| formula | space group | method | result |
|---|---|---|---|
| orthorhombic BaIrBi2 | #63 | r2SCAN+rVV10 | mean Bader basin volume (Ba) 28.4 Å³; mean Bader basin volume (Ir) 26.5 Å³; mean Bader basin volume (Bi) 32.0 Å³ |
| orthorhombic Hf2Co3Si4 | #60 | r2SCAN | mean Bader basin volume (Hf) 12.7 Å³; mean Bader basin volume (Co) 12.7 Å³; mean Bader basin volume (Si) 13.4 Å³ |
| orthorhombic Cs3Pb2I4Cl3 | #44 | r2SCAN+rVV10 | mean Bader basin volume (Cs) 42.1 Å³; mean Bader basin volume (Pb) 24.4 Å³; mean Bader basin volume (I) 57.3 Å³; mean Bader basin volume (Cl) 35.4 Å³ |
| orthorhombic Tl2Ba2CuO6 | #64 | r2SCAN+U | mean Bader basin volume (Tl) 19.3 Å³; mean Bader basin volume (Ba) 22.6 Å³; mean Bader basin volume (Cu) 9.9 Å³; mean Bader basin volume (O) 14.0 Å³ |
| cubic Ni8PdS8 | #225 | r2SCAN | mean Bader basin volume (Ni) 11.2 Å³; mean Bader basin volume (Pd) 16.8 Å³; mean Bader basin volume (S) 19.1 Å³ |
| orthorhombic NbAs | #63 | r2SCAN | mean Bader basin volume (Nb) 14.8 Å³; mean Bader basin volume (As) 19.6 Å³ |
| orthorhombic Zn2MnN3 | #36 | r2SCAN | mean Bader basin volume (Zn) 10.4 Å³; mean Bader basin volume (Mn) 8.1 Å³; mean Bader basin volume (N) 12.8 Å³ |
| rhombohedral RbBiCo2Cl8 | #148 | r2SCAN+U+rVV10 | mean Bader basin volume (Rb) 29.5 Å³; mean Bader basin volume (Bi) 20.2 Å³; mean Bader basin volume (Co) 12.9 Å³; mean Bader basin volume (Cl) 30.7 Å³ |
| La3Ta2N6 | I4/mmm | r2SCAN | mean Bader basin volume (La) 19.2 Å³; mean Bader basin volume (Ta) 11.7 Å³; mean Bader basin volume (N) 14.4 Å³ |
| rhombohedral Ba2La4Ti5O18 | #160 | r2SCAN | mean Bader basin volume (Ba) 19.6 Å³; mean Bader basin volume (La) 17.9 Å³; mean Bader basin volume (Ti) 6.8 Å³; mean Bader basin volume (O) 12.0 Å³ |
| monoclinic ZrOSCl6 | #14 | r2SCAN+rVV10 | mean Bader basin volume (Zr) 11.7 Å³; mean Bader basin volume (O) 15.8 Å³; mean Bader basin volume (S) 13.1 Å³; mean Bader basin volume (Cl) 31.3 Å³ |
| antiperovskite Pr3AlC | - | r2SCAN | mean Bader basin volume (Pr) 24.5 Å³; mean Bader basin volume (Al) 45.3 Å³; mean Bader basin volume (C) 18.1 Å³ |
| monoclinic Sr2Ge3O8 | #14 | r2SCAN | mean Bader basin volume (Sr) 17.9 Å³; mean Bader basin volume (Ge) 8.1 Å³; mean Bader basin volume (O) 17.3 Å³ |
| orthorhombic Rb2AgVTe4 | #70 | r2SCAN+rVV10 | mean Bader basin volume (Rb) 29.4 Å³; mean Bader basin volume (Ag) 24.0 Å³; mean Bader basin volume (V) 12.6 Å³; mean Bader basin volume (Te) 47.5 Å³ |
| monoclinic Ac2CuP2O | #12 | r2SCAN | mean Bader basin volume (Ac) 23.6 Å³; mean Bader basin volume (Cu) 16.8 Å³; mean Bader basin volume (P) 26.9 Å³; mean Bader basin volume (O) 14.8 Å³ |
| triclinic KCu2VCl8 | #2 | r2SCAN+rVV10 | mean Bader basin volume (K) 21.8 Å³; mean Bader basin volume (Cu) 13.0 Å³; mean Bader basin volume (V) 8.4 Å³; mean Bader basin volume (Cl) 28.4 Å³ |